DFT results

Ca4PSbO (I4mm), (100) surface plane, slab thickness = 4.5 Å
functional: DFT (PBEsol)
calculated direct band gap: 0.984 eV

Ga2AlP3 (gallium aluminum phosphide) (Imm2), (010) surface plane, slab thickness = 11.7 Å
functional: MS2
calculated direct band gap: 2.050 eV